Simulation summary

Task: estimate the RPBE-D3//r2SCAN+rVV10 result for RuO$_4$ bound to hydroxylated bixbyite-phase In$_2$O$_3$(111), areal density of bridging OH 3.4/nm² (undissociated, 0.56 molecules/nm²) (remark: not checked against measurements).
Answer: adsorption energy, negative when adsorption is favourable -0.63 eV